First-principles data

TASK run on Ba4Au2WO6 (space group #164) finished: computed band gap = 3.72 eV
DFT-r2SCAN run on V13O14 (space group #2) (remark: the magnetic order is undecided) finished: net magnetic moment = 0.11 μB/atom
DFT-r2SCAN run on Li2Sc3Zr5N9 (space group Pm), (301) surface finished: surface energy = 1.28 J/m2
DFT-r2SCAN run on Be4TeSe3 (space group #31) finished: shear modulus = 52 GPa, Young's modulus = 126 GPa
DFT-r2SCAN run on Ba2Hg5In (space group #59) finished: bulk modulus = 32 GPa
HSEsol run on AgCuZnSiS4 (space group #82) finished: volume = 18.9 Å³/atom
DFT-r2SCAN run on Ca4Al2Sb2Se3 (space group #12) finished: shear modulus = 31 GPa, Young's modulus = 76 GPa
DFT-r2SCAN run on HfTi3C3N (space group #6) finished: volume = 10.6 Å³/atom
QSGW with the vertex run on MgGa2SiP4 (space group I-42m) finished: band gap by QSGW with the vertex = 2.50 eV, least direct gap by QSGW with the vertex = 2.50 eV
r²SCAN+U run on TiV4O12 (space group #198) finished: formation energy = -2.44 eV/atom
DFT-HSE06 run on monoclinic MnSb2S4 (space group #12) finished: computed least direct gap = 2.07 eV
r²SCAN+U+rVV10 run on Cu2O (cuprous oxide) (space group #66), (151) face (remark: perhaps lowered by a distortion) finished: surface energy = 1.11 J/m2